We ran HSE06 on r2SCAN geometries on an In atom (bonded to 5 O and 1 H; to 6 O without the defect; 2.01 Å from the defect) at an O vacancy holding one H (charge -1; as H on metal; the missing O was bonded to 2 In and 1 Zn; nearest metals In at 1.6 Å, In at 2.1 Å, In at 2.2 Å, Zn at 2.6 Å and Zn at 3.1 Å) in amorphous phase of In-Ga-Zn-O with 3:1:1 cation stoichiometry (remark: such values missed their lab check, which had only other elements; a learned potential made the glass; it may ionize in a larger cell; metals trap two of the electrons, and in HSE06 such forms are almost never as stable as charge +1) and found that its quadrupole coupling C_Q of ¹¹⁵In is -181 MHz. When the gas-phase dissociative electron attachment e⁻ + MeSH → SMe⁻ + H (parent molecule: methanethiol) is calculated with CCSD(T)//ωB97X-D3(BJ) (remark: not checked against measurements), the thermochemical threshold energy at 0 K is 1.86 eV. When the band of the O-H stretch of OH bonded to Si (2 modes per cell) at the reacting site before the step O-H* + SiH2I2 → O-SiH2I* + HI on OH-terminated amorphous SiO₂ (4.1 OH nm⁻²) (1.5 nm² surface cell) is calculated with DFT-PBEsol (remark: not checked against measurements; one small patch, and a learned potential made the glass), the infrared intensity (per cell, field normal to the surface) is 67 km/mol. When SiH₄ adsorbate on the clean (110) surface of molybdenum (not dissociated, surface concentration 0.89E14 cm-2) is calculated with rev-vdW-DF2 (remark: the same calculation in r2SCAN+rVV10 missed its lab check; partly dissociated, with a bond stretched by over 18%; at best metastable, as a reacted form is lower in r2SCAN+rVV10), the adsorption energy (negative if bound) is -2.45 eV. When the IrS⁺ + S + 2e⁻ channel in electron ionization of gaseous IrS₂ is calculated with PBE0-D3(BJ)//ωB97X-D3(BJ) (remark: not checked against measurements), the thermochemical threshold energy at 0 K is 12.83 eV. When the band of the torsion of OH bonded to Ge (the lower in wavenumber of 2 such; one mode per cell) at the reacting site after the step O-H* + Hf(NEtMe)4 → O-Hf(NEtMe)3* + HNEtMe on Ge(100)-(2×1) with coadsorbed OH and H (one pair per dimer, all OH along one edge of the dimer row) (1.3 nm² surface cell) is calculated with rev-vdW-DF2 (remark: not checked against measurements; the product may have lower forms), the infrared intensity (per cell, field normal to the surface) is 2.0 km/mol. When the reaction Et2S → C2H5S* + C2H5* (Et2S = diethyl sulfide) on clean W(110) (surface cell area 1.13 nm²) is calculated with rev-vdW-DF2//r2SCAN+rVV10 (remark: r2SCAN+rVV10 missed its lab check on barriers), the activation barrier (from the adsorbed state) is 0.81 eV and the transition-state energy (relative to the separated reactants) is -1.35 eV. When a surface O atom (bonded to H and Zr, and to Hf of the adsorbate; 0.4 Å above the adsorbate-free surface's top heavy atom) beside the adsorbed product of the step O-H* + HfCl4 → O-HfCl3* + HCl on hydroxylated monoclinic ZrO₂ (-111) facet with 4.5 μ-OH groups per nm² (θ = 0.75 nm⁻²) is calculated with HSE06 ΔSCF on r2SCAN+rVV10 geometries (remark: its lab check passed, but had no case like this; the product may have lower forms), the core-level O 1s binding energy (from the vacuum level of the adsorbate-free surface, calibrated to one measured line) is 536.57 eV and the core-level O 1s binding-energy shift (relative to the substrate's own line) is 1.94 eV. We ran ωB97M-V/SMD//B3LYP-D4 on the third transition state in the aqueous cleavage of the Si-N bond of Si(NHSiH3)2F-NHSiH3 (a cluster model of silicon nitride) by NH2OH (by its O) (3 further explicit waters, etchant at 1 mol/L, associative path; at this point: Si-N breaks) and found that its Si-N Wiberg bond order (bond to the leaving group) is 0.15, its intrinsic atomic orbital charge on the central Si is 1.84 e and its intrinsic atomic orbital charge on the leaving N is -1.00 e. When an O atom (bonded to 2 Ga and 1 Zn; 3.70 Å from the defect) at interstitial H (charge -1; as a hydroxyl; nearest metals Ga at 2.5 Å, Ga at 2.7 Å, In at 2.8 Å, Ga at 3.2 Å and Zn at 3.2 Å) in amorphous InGaZnO₄ (a-InGaZnO₄) is calculated with HSE06 on r2SCAN geometries (remark: such values missed their lab check; a learned potential made the glass; it may ionize in a larger cell; metals trap two of the electrons, and in HSE06 such forms are almost never as stable as charge +1; includes a lasting rearrangement of the glass), the quadrupole coupling C_Q of ¹⁷O is 4.40 MHz. We ran r2SCAN+rVV10 on a free-standing (001) film of 6 cation layers cut from polar orthorhombic (Pca21) HfO2 (polar axis c, 1×2 cell, with 3 × (F⁻ added on the positive face and O replaced by F on the negative face) per 52 Å² cell) (remark: not checked against measurements; it may have no barrier to the lower form; only metastable) and found that its spacing between cation layers 1 and 2 (counted from the polarization's positive face) is 2.514 Å, its spacing between cation layers 2 and 3 (counted from the polarization's positive face) is 2.525 Å, its spacing between cation layers 3 and 4 (counted from the polarization's positive face) is 2.523 Å, its spacing between cation layers 4 and 5 (counted from the polarization's positive face) is 2.532 Å and its spacing between cation layers 5 and 6 (counted from the polarization's positive face) is 2.511 Å. When interstitial H next to interstitial O in bixbyite In2O3 (Ia-3) (charge +1, C1 symmetry, local vibrational mode: the highest of 4, mainly a stretch of O-H) is calculated with DFT-r2SCAN, the share of the mode's kinetic energy (on the defect's H) is 0.93, the share of the mode's kinetic energy (on an O 1.02 Å from the defect's H) is 0.07 and the angle of the motion from a ⟨111⟩ direction (for the defect's H) is 20 degrees.